DFT results

We ran HSE06 on Ni₄TiSi₃ [Cmm2] and found that its average DOS within approximately ±0.4 eV of the Fermi level is 0.278 states/eV per atom.
We ran vdW-DF-cx on RuCu₂O₅ [C2/m] and found that its average DOS within approximately ±0.4 eV of the Fermi level is 0.554 states/eV per atom.
We ran HSEsol+SOC on a CsPtF₆(112̄0) slab [R3̄m] (12.0-Å-thick slab) and found that its average DOS within approximately ±0.2 eV of the Fermi level is 0.694 states/eV per atom.
When Cs₃NaTe₄ [Immm] is calculated with PET-MAD-S 1.6 (machine-learned potential), the frequency of the lowest Γ-point optical mode (negative values denote imaginary frequencies) is 23.68 cm^-1.
When a neutral Te-on-Ge antisite in PdGeTe [P213] (24-atom cell) is calculated with optB86b-vdW, the average DOS within approximately ±0.4 eV of the Fermi level is 0.353 states/eV per atom.
We ran r2SCAN+SOC on the (010) surface of Sc5HfZn6 [Cmmm] (20.9 Å film) (remark: doubtful: it includes the strain energy of another functional's geometry) and found that its surface formation energy is 1.48 J m-2.
We ran PBEsol on a CaAuBi₂(1 0 0) slab [P4/nmm] (11.7-Å-thick slab) and found that its work function φ is 3.83 eV.
We ran HISS on an AgCuGeSe₃(0 1 0) slab [Cc] (18.1-Å-thick slab) and found that its theoretical band-gap energy is 1.12 eV.
When a Ti₂CrAg(1 1 0) slab [P4/mmm] (6.4-Å-thick slab) is calculated with MS0, the work function φ is 4.20 eV.
When Ba₂Nb₂O₇ [C2/m] is calculated with HSE06, the theoretical largest Eg near the Fermi energy is 5.847 eV and the theoretical gap between the highest occupied and lowest unoccupied levels is 5.847 eV.
We ran PBEsol on a neutral Pt vacancy (next to 1 Ge and 11 Pt) in Pt5Ge [C2/m] (36-atom cell) and found that its average DOS within approximately ±0.4 eV of the Fermi level is 0.793 states/eV per atom.
When an atomically thin sheet of BiNO₄ [Aem2] (1 ML) is calculated with rVV10, the VBM depth below vacuum is 8.22 eV.
When Cd₃Zn₂Te₃Se₂ [Cm] is calculated with HSE06, the formation enthalpy is -0.66 eV/atom.
We ran r2SCAN on a neutral cadmium vacancy (site 4 of 8) in Cd₂SSe [R3m] (48-atom simulation cell) and found that its average outward movement of the atoms coordinating the defect site is -0.196 Å and its greatest distance moved by any host atom is 0.222 Å.
We ran PBEsol on InGaAl4Se6 [Cm] (remark: doubtful: it includes the strain energy of another functional's geometry) and found that its alloy formation enthalpy from the C2/m parent compounds GaAl₂Se₃ and InAl₂Se₃ is 2.299 meV per atom.
When Ti substituting for Sc in Sc2NiAl8 [P4/mmm] (1 in 8) is calculated with PBEsol, the average DOS within approximately ±0.4 eV of the Fermi level is 0.341 states/eV per atom.
When the (1 0 0) surface of zinc monoxide (ZnO) [Pnma] (8.5-Å-thick slab) is calculated with r2SCAN, the surface formation energy is 0.85 J m-2.
When a Pu₂Ni₂In(1 0 0) slab [P4/mbm] (3.5-Å-thick slab) is calculated with MACE-MPA-0 (machine-learned potential) (remark: not the ground state), the surface formation energy is 1.10 J m-2.
When a Sc₂ZnGa(1 1 0) slab [Fm3̄m] (11.7-Å-thick slab) is calculated with WC (remark: doubtful: it includes the strain energy of another functional's geometry), the surface formation energy is 1.63 J m-2.
We ran r2SCAN on Hf4GaC2Te [Amm2] and found that its cell length a is 13.51 Å, its cell parameter along the b axis is 3.387 Å, its c lattice constant is 5.876 Å, its mass per unit volume is 11.56 g/cm^3, its average nearest-neighbor distance is 2.453 Å and its average nearest-neighbor distance around Ga (CN = 6) is 2.939 Å.
When the neutral selenium self-interstitial in Pb₈S₅Se₃ [P1̄] (supercell size: 32 atoms, reference: pure elements) is calculated with SevenNet-0 (machine-learned potential), the formation energy E_f is 1.31 eV.
We ran N12-SX on a slab model of the (101̄0) surface of AlSiO₃ (around 8 Å in thickness, indices relative to the ordered structure's axes, outermost O exchanged for Se) and found that its VBM depth below vacuum is 5.41 eV.
When a neutral niobium vacancy in Ta₂NbN₃ [Amm2] (30-atom simulation cell) is calculated with PBEsol, the average DOS within approximately ±0.4 eV of the Fermi level is 0.210 states/eV per atom.
We ran LDA on a zirconium-on-bismuth substitution in Cs₂LiBiCl₆ [Fm3̄m] (1 in every 4 substituted) (remark: doubtful: it includes the strain energy of another functional's geometry) and found that its substitution energy is -2.96 eV.